Computed values

## (110) intermetallic ScAuAgGa surface [F$\bar{4}$3m], 9.2 Å film
DFT-HSE06 results
remark: doubtful: it includes the strain energy of another functional's geometry
surface formation energy: 1.01 J/m2

## lithium manganese iridium oxide LiMnIrO$_6$ [P312], (11$\bar{2}$0) facet, 7.5 Å film
r2SCAN+rVV10 results
remark: doubtful: it includes the strain energy of another functional's geometry
surface formation energy: 0.67 J/m2

## (100) Mn$_2$Zr$_2$CGe$_2$ surface [I4/mmm], 9.5 Å film
DFT (LDA) results
remark: doubtful: it includes the strain energy of another functional's geometry
surface formation energy: 2.42 J/m2

## (010) intermetallic HfAu$_5$ surface [Cmmm], 6.0 Å film
DFT-r2SCAN results
surface formation energy: 1.04 J/m2

## (111) L12 Pt$_3$Sn surface, 4.6 Å film
PET-OMat-S (machine-learned potential) results
surface formation energy: 1.15 J/m2

## Ag2SnS2Te [Cmc21], (100) surface, 12.3 Å film
DFT-PBEsol results
surface formation energy: 0.18 J/m2

## (100) In$_3$Al$_2$AsSb$_4$ surface [C2], 19.8 Å film
DFT-r2SCAN results
surface formation energy: 0.74 J/m2

## (010) intermetallic CoCu$_5$Al$_4$ surface [C2/m], 4.0 Å film
PET-OMat-S (machine-learned potential) results
surface formation energy: 1.33 J/m2

## (001) intermetallic Au$_4$Sn$_2$Bi$_3$ surface [C2/m], 8.1 Å film
PET-OMAD-S (machine-learned potential) results
surface formation energy: 0.34 J/m2

## Rb4SeTe [R-3m], (11-20) surface, 11.6 Å film
PET-MAD-S 1.6 (machine-learned potential) results
surface formation energy: 0.23 J/m2

## NbPtCu [P-6m2], (11-20) surface, 10.8 Å film
DFT-HSE06 results
remark: doubtful: it includes the strain energy of another functional's geometry
surface formation energy: 2.37 J/m2

## (010) Hg$_3$Zn$_2$Se$_2$Te$_3$ surface [Cm], 4.3 Å film
PBEsol+D3(BJ) results
remark: doubtful: it includes the strain energy of another functional's geometry
surface formation energy: 0.45 J/m2

## ScPt2In [Fm-3m], (110) surface, 9.2 Å film
DFT-PBEsol results
surface formation energy: 1.22 J/m2

## Sc4Pd2AgIn [R-3m], (10-10) surface, 6.8 Å film
r2SCAN+rVV10 results
remark: doubtful: it includes the strain energy of another functional's geometry
surface formation energy: 1.52 J/m2

## niobium ruthenium silicide NbRu$_5$Si$_4$ [P4/mmm], (110) facet, 8.2 Å film
DFT-HSE06 results
remark: doubtful: it includes the strain energy of another functional's geometry
surface formation energy: 2.28 J/m2

## LiTaCoGa [F-43m], (110) surface, 10.3 Å film
MACE-MPA-0 (machine-learned potential) results
surface formation energy: 1.88 J/m2